crystal	space group	case	functional	remark	result
cubic Al₄AsSb₃	P4̄3m, cubic	hydrogen-on-arsenic substitution, an ordered alloy	r²SCAN+rVV10 with HSE06 band edges	-	ZPL energy for hole capture by the +1 charge state 0.73 eV; reorganisation energy λ for hole capture by a centre of charge +1 0.56 eV; mean phonon energy ħω for hole capture at q = +1 44 meV; ΔE_b (classical, nonradiative hole capture, q = +1) 0.01 eV
CuAu-ordered AlAs₂Ga	P4̄m2, tetragonal	manganese interstitial defect, an ordered alloy	r²SCAN with HSE06 band edges	a lower state may be missing	ZPL energy for hole capture by the +1 charge state 1.07 eV; reorganisation energy λ for hole capture by a centre of charge +1 0.60 eV; mean phonon energy ħω for hole capture at q = +1 22 meV; lower-bound Huang-Rhys factor for capture of a hole by the defect with charge +1 27.6; ΔE_b (classical, nonradiative hole capture, q = +1) 0.09 eV; luminescence band width at 300 K for capture of a hole by the defect with charge +1 0.43 eV